Calculated properties

Q: What does LDA on r²SCAN geometries give for slip by 1/2[1-10] on (111) in TiC [Fm-3m] (remark: not checked against measurements)?
A: The unstable stacking energy, atoms relaxed only perpendicular to the fault plane is 4160 mJ/m².

Q: What does PBEsol on HSE06 geometries give for a carbon–silicon divacancy in zinc blende SiC (3C polytype, charge +1, spin 3/2, about C3v symmetry, nucleus: C with 4 Si at 1.88 to 1.89 Å, 2.92 Å from the atom with the most spin, mean of 3 alike) (remark: a state with opposed spins is lower; not HSE06's ground state)?
A: The isotropic ¹³C hyperfine coupling constant is 5.12 MHz, the ¹³C anisotropic hyperfine parameter b (A∥ = a + 2b) is 1.73 MHz and the site spin magnetisation (Voronoi-cell integration) is 0.048 electrons.